First-principles data

Q: What does HSE06 hybrid DFT give for MnSn2O6 (P42/mnm, #136)?
A: The calculated smallest direct band-gap energy E_g,dir is 2.97 eV and the calculated electronic band gap E_g with SOC included is 2.47 eV.

Task: estimate the r2SCAN+rVV10 result for chalcopyrite MgSnAs2.
Answer: E_form -0.40 eV atom⁻¹

Q: What does r2SCAN+rVV10 give for Cd2Sn2SbAs3 (C2, #5)?
A: The magnetic moment is 0.00 μB per atom.

Task: estimate the r2SCAN meta-GGA result for BaCa2Ge4 (Immm, #71).
Answer: ρ_calc 4.60 g/cm^3, E_compound − E_competing phases 41 meV/atom, cohesive energy 3.77 eV atom⁻¹ and electronic density of states at the Fermi level N(E_F) 0.38 per eV per atom